DFT results

Q: What does r2SCAN-L give for a (110)-oriented In2Ir3V surface [P4/mmm] (8.2 Å thick) (remark: doubtful: it includes the strain energy of another functional's geometry)?
A: The surface energy per unit area is 1.52 J/m2.